Calculated properties

the aqueous cleavage of the Si-As bond of Si(OH)3-AsH2 (a cluster model of arsenic-doped silicon) by water (associative pathway in pure water, 3 extra explicit H2O) was studied in LC-ωPBE-D3(BJ)/SMD//B3LYP-D4 (remark: this method missed its lab check), where its Gibbs energy of the reactant complex relative to the separated reactants (25 °C) equals 10.7 kJ/mol, its Gibbs energy of the first intermediate relative to the separated reactants (adduct, 25 °C) equals 61.5 kJ/mol, its Gibbs energy of the second transition state relative to the separated reactants (Si-As breaks, 25 °C) equals 79.3 kJ/mol, its Gibbs energy of the second intermediate relative to the separated reactants (with the bond broken and a new group on the center, 25 °C) equals 67.4 kJ/mol and its Gibbs energy of the product complex relative to the separated reactants (25 °C) equals -62.1 kJ/mol.